Computed values

compound	symmetry	case	functional	remark	result
the reaction CH2NH2* → CH2NH* + H* on Si-terminated C49-TiSi2(021) (axes a < c < b)	-	-	harmonic transition-state theory on rev-vdW-DF2	this method missed its lab check on barriers; the surface itself rearranges	log10(kf/s⁻¹) at 200 °C 2.1; log10(kf/s⁻¹) at 300 °C 4.0; log10(kf/s⁻¹) at 400 °C 5.3; log10 of the backward rate constant in site⁻¹ s⁻¹ at 300 °C and unit coverages 3.6
the reaction acac* → CH3CCHC(CH3)O* + O* on Al/Ir-terminated IrAl(110)	-	acac: acetylacetonate	optB88-vdW//rev-vdW-DF2	the same calculation in rev-vdW-DF2 missed its lab check	forward activation barrier from the adsorbed reactant 0.25 eV
the reaction MoO2Br2(g) + H2O(g) → Mo(s) + 3/2 O2(g) + 2 HBr(g)	-	-	CCSD(T) with measured sublimation enthalpies	-	reaction enthalpy at 298 K 7.13 eV
AlCl3 over fluorinated c-In2O3(111) (bixbyite, 10.1 F per nm²)	-	molecular adsorbate, areal density 0.56 nm⁻²	r²SCAN+rVV10	one of several forms of this termination; a bond of the surface opens	adsorption-induced deformation energy of the surface 1.04 eV; adsorbate strain energy (distortion/interaction analysis) 0.82 eV; interaction energy of adsorbate and substrate frozen in their adsorbed geometries -4.74 eV; nonlocal dispersion contribution to the adsorption energy -0.36 eV; zero-point energy change upon adsorption (ΔZPE) 0.04 eV; highest harmonic wavenumber of the adsorbate 687 cm-1
β-Si3N4(0001) with 6.0 OH and 6.0 NH per nm², carrying the product of O-H* + Ru(tmm)(CO)3 → O-Ru(CO)3(tmm·H)*	-	reaction Ru(CO)3(tmm·H)* + H2 → RuH(CO)3* + tmm·H2, slab cell with a surface area of 1.50 nm²	ωB97M-V//r²SCAN+rVV10	not checked against measurements; the slab has a lower form	activation barrier from the adsorbed state 1.49 eV; transition-state energy relative to the separated reactants 1.39 eV; ΔE_rxn (separated reactants → adsorbed products) -0.89 eV; overall reaction energy, separated reactants to separated products 0.51 eV; desorption energy of the gaseous by-product 1.40 eV
OH-terminated amorphous TiO2 (4.1 OH nm⁻²)	-	reaction O-H* + Ru(EtCp)(dmpd) → O-Ru(EtCp)* + Hdmpd (Ru(EtCp)(dmpd) = (2,4-dimethylpentadienyl)(ethylcyclopentadienyl)ruthenium), at a gas pressure of 10 Pa, in a 1.46 nm² simulation cell	transition-state theory on HSE06-D3(BJ)//r²SCAN+rVV10	not checked against measurements; one patch of a glass that a learned potential made	Arrhenius activation energy of the gaseous product's desorption step, 250 °C 1.72 eV; log10 of the desorption rate constant of the gaseous product in s⁻¹ at 250 °C 3.8
gaseous Rh(allyl)(CO)2	-	name: (allyl)dicarbonylrhodium	binary-encounter-Bethe (BEB) theory on Hartree-Fock orbitals with an ωB97M-V threshold	not checked against measurements; Hartree-Fock's electronic state may differ from DFT's	maximum total electron ionization cross section σ_max 18.3 Å²; electron kinetic energy at the ionisation cross-section peak (E_peak) 82 eV
amorphous SiO2 with 4.1 OH per nm²	-	band of the O-H stretch of weakly hydrogen-bonded OH bonded to Si (one mode per cell) at the reacting site after the step O-H* + SiMe3Cl → O-SiMe3* + HCl, 1.5 nm² cell	PBEsol	not checked against measurements; one small patch, and a learned potential made the glass; the product may have lower forms; rough, from few k-points	infrared intensity per cell, sum of the two in-plane polarizations 680 km/mol
c-boron arsenide	-	chromium atom occupying a boron lattice site (CrB), neutral defect with 3 unpaired electrons	r²SCAN + T-matrix and Boltzmann transport	this method missed its lab check; leaves out scattering by the defect's spin or reorientation; rough, as an atom is too loosely held to be harmonic	κL at 300 K with 1 × 10¹⁷ defects/cm³ 1390 W/m·K; phonon heat conductivity for 1 × 10¹⁸ defects per cubic centimetre at 300 K 1070 W/m·K; κ_lat(300 K) at a defect concentration of 1×10¹⁹ cm⁻³ 381 W/m·K; κ_latt(300 K) at a defect concentration of 1×10²⁰ cm⁻³ 62.5 W/m·K; lattice thermal conductivity (LTC) with 1 × 10^21 defects/cm^3 at T = 300 K 8.08 W/m·K
reaction Sc(acac)2* → Sc(acac)* + acac* on Al/Sc-terminated Al3Sc(111)	-	acac: acetylacetonate	harmonic transition-state theory on rev-vdW-DF2	this method missed its lab check on barriers; an earlier saddle may be higher	log10(kf/s⁻¹) at 200 °C 5.5; log10(kf/s⁻¹) at 300 °C 7.0; log10(kf/s⁻¹) at 400 °C 8.0; log10 of the backward rate constant in site⁻¹ s⁻¹ at 300 °C and unit coverages 11.4
bare Ru(0001)	-	C atom (bonded to 3 H and Ga, and to Ru of the surface; one of 3 alike) of intact adsorbed GaMe3, coverage 0.99 per nm²	PBEsol ΔSCF on r²SCAN+rVV10 geometries	not checked against measurements; at best metastable, as a reacted form is lower	C 1s CLS (ref.: C bonded to 3 H and Ga in GaMe3 gas, WF of adsorbate-free surface added) -1.03 eV
monoclinic HfO2	P21/c	C on O's site next to Zr on Hf's site, charge +4, at a 3-fold site of O, C1 symmetry	RPBE at r²SCAN's lattice	-	average distance between the defect C atom and 2 neighboring O atoms 1.323 angstrom
MoO2Br adsorbed on Si-terminated hexagonal MoSi2(10-11)	-	-	detailed balance with unit sticking on RPBE//rev-vdW-DF2	the same calculation in rev-vdW-DF2 missed its lab check on binding energies	desorption rate constant at 200 °C, log10(k/s⁻¹) -14.8; desorption rate constant at 300 °C, log10(k/s⁻¹) -8.9; desorption rate constant at 400 °C, log10(k/s⁻¹) -4.8
dissociative (e,2e) reaction of gas-phase SeBr2 leading to neutral SeBr and the Br⁺ ion	-	-	PBE0-D3(BJ)//ωB97X-D3(BJ)	not checked against measurements	reaction threshold energy from thermochemistry at 0 K 13.80 eV
cubic gallium arsenide	-	chromium atom occupying a gallium lattice site (CrGa), total magnetization (μB): 3 for q = 0, 4 for q = -1	HISS	such barriers missed their lab check, and real ones can be far lower	Marcus barrier for electron capture in charge state 0 1.75 eV; Marcus-theory energy barrier to hole capture, initial charge -1 0.23 eV
hydroxylated α-Al2O3(0001), with 15.3 bridging OH per nm²	-	band of the bend of CH bonded to two C and Hf (the 5th highest in wavenumber of 8 such; 2 modes per cell) at the reacting site after the step O-H* + Hf(MeCp)2Me(OMe) → O-Hf(MeCp)2(OMe)* + CH4, 1.4 nm² cell	rev-vdW-DF2	not checked against measurements; the product may have lower forms	IIR per cell (E ⊥ surface) 1.5 km/mol
Ta substituting for Al at the Σ3 (112)[1-10] symmetric tilt grain boundary in RuAl with the CsCl structure	-	substitutional at the most open Al site, one solute per 0.87 nm²	r2SCAN	not checked against measurements; the host has moments that may be an artifact	E_seg relative to a substitutional site in bulk RuAl (negative if bound) -0.13 eV
low-density amorphous structure of InGaZnO4 at 5.53 grams per cubic centimetre	-	O atom (neighbours Ga at 1.90 Å (which has 4 O), Ga at 1.95 Å (4 O), Zn at 2.09 Å (4 O), In at 2.31 Å (4 O); 2.86 Å from the defect) at an O vacancy (charge +2; the missing O was bonded to 1 In and 2 Ga; nearest metals In at 2.1 Å, Ga at 2.6 Å, Ga at 2.6 Å, In at 3.3 Å and Zn at 3.4 Å)	r2SCAN	such values missed their lab check; a learned potential made the glass; the sign means little, as η is near 1	NQCC C_Q for ¹⁷O -2.25 MHz; ηQ 0.93
interstitial O in amorphous In-Ga-Zn oxide (In:Ga:Zn = 3:1:1)	-	at a site where it rests at charge 0 as a peroxide ion, with O bonded to In at 2.16 Å, In at 2.26 Å, In at 2.42 Å, and O bonded to In at 2.23 Å, In at 2.30 Å, In at 2.35 Å, Fermi level at the conduction band minimum, against ½O2	HSE06	a learned potential made the glass; not checked against measurements, and a related check on crystals missed; a single hole may be bound too weakly; one site in one model	E_form, charge state -1 0.69 eV
an O vacancy with added 2 H near the interface of amorphous HfO2 on amorphous InGaZn4O7	-	0.9 Å into the amorphous InGaZn4O7 from interface 2	HISS	one site in one model; a metastable level in HSE06; the passivant doesn't stay bonded at the defect; the defect moves or rebonds away from this site; a nearby site is lower; a lower state of another sort isn't counted; its depth differs with its charge; the same calculation in HSE06 missed its lab check	defect level (+4/+3) above EV of a-InGaZn4O7 1.92 eV
gaseous toluene	-	C atom (bonded to 3 C), isolated molecule	r²SCAN ΔSCF on r²SCAN+rVV10 geometries	-	C 1s core ionization energy (vacuum-level reference, calibrated using one measured peak) 290.37 eV; EB(C 1s) − EB(C 1s of C bonded to 4 H in gas-phase CH4) -0.48 eV; C 1s CLS in the initial-state approximation, relative to C bonded to 4 H in an isolated CH4 molecule 0.95 eV; final-state component ΔE_final of the C 1s shift from C bonded to 4 H in CH4 gas -1.43 eV
dissociation of Mo(HF)(NH)F3* into Mo(NH)F3* and HF* on Mo/N-terminated β-Mo2N(001)	-	-	RPBE//rev-vdW-DF2	this method puts whole depositions too far uphill	surface reaction energy ΔE, each adsorbate in its own cell 0.00 eV
reaction HF + Ga(OH)2(PH2)(H2O) → PH3 + GaF(OH)2(H2O) in aqueous solution	-	pure water as a continuum only, non-dissociated solutes at 1 mol/L	LC-ωPBE-D3(BJ)/SMD//B3LYP-D4	checked against only a few measurements; the continuum hydrates HF too weakly	free-energy change ΔG from reactants to products at 25 °C -59.2 kJ mol⁻¹
H-decorated O vacancy near the interface of amorphous Al2O3 on amorphous InGaZn4O7	-	in the amorphous InGaZn4O7, 2.2 Å away from interface 1	HSE06	one site in one model; the glass itself may hold the carrier; the passivant doesn't stay bonded at the defect; includes a wider rearrangement of the stack; its depth differs with its charge; this method missed its lab check	defect level (+3/+1) above EV of a-InGaZn4O7 1.77 eV